{"compound": "CGa4F6O", "space_group": "#160", "system": "1 GPa", "method": "HSE06+D3", "density [g cm⁻³]": 3.312, "mean distance to the closest neighbouring atom [Å]": 1.700, "mean distance between the F site and its first-shell neighbors [Å]": 1.787}
{"compound": "AuNiIn2", "space_group": "#156", "method": "GGA-PBEsol", "density [g cm⁻³]": 10.64, "mean distance to the closest neighbouring atom [Å]": 2.637, "lattice parameter a [Å]": 3.265, "cell length c [Å]": 8.205, "⟨d_NN⟩ (Au site, 12-fold coordination) [Å]": 2.985}